Simulation summary

Within r2SCAN+U, Cs₂Ni₂C₆O₁₅ (space group P3̄1c) is found to have a largest atom-resolved magnetic moment of 1.74 Bohr magnetons, a magnetic polarization J of 0.00 T and a ferromagnetic stabilization energy relative to the lowest competing magnetic order of -8.4 meV per magnetic atom. Within r2SCAN+rVV10, Cs₁₀Ge₄Te₃ (space group R3m) is found to have a ΔHf of -0.79 eV/atom.